Computed values

[GGA-PBE] FePt2Ni (P4/mmm), (110) surface, 7.7 Å film: E_vac − E_F = 5.1 eV
[PET-MAD-S 1.6 (machine-learned potential)] D03 Ta3W: G_H = 42.70 GPa, Young's modulus (Voigt–Reuss–Hill average) = 117.8 GPa, enthalpy of mixing ΔH_mix with respect to pure Im-3m tantalum and Im-3m tungsten = -40.01 meV atom⁻¹, ν_H = 0.379, longitudinal wave velocity of the polycrystalline aggregate = 3.558 km s⁻¹, transverse acoustic velocity v_T in polycrystalline form = 1.571 km s⁻¹
[GGA-PBE] BaSrZrTiO6 (F-43m): mean electronic dielectric constant ε_∞ = 5.475, isotropically averaged refractive index n(λ → ∞) = 2.340, birefringence (n_e − n_o) = 0.000
[PBE+D3(BJ)] BiSbTe2 (P3m1), neutral vacant tellurium site (site 1 of 6), 36-atom cell: calculated HOMO-LUMO energy gap ΔE_HL = 0.048 eV
[rev-vdW-DF2] MnGeCl6 (R3), ultrathin sheet, 2 layers: largest local spin magnetic moment μ_spin = 4.372 Bohr magnetons
[PET-OMAD-S (machine-learned potential)] WMoN2 (P3m1), neutral vacant molybdenum site, under +1% of biaxial strain in the (0001) plane, 36-atom cell, from the pure elements: formation energy E_f = -1.6 eV
[GGA-PBEsol] tetragonal LaC2 (I4/mmm), (110) slab, 11.0 Å film: specific surface energy = 0.6 J m⁻²
[GGA-PBE] Ti2AlC MAX phase, (10-10) slab, 5.3 Å film: specific surface energy = 2.4 J m⁻²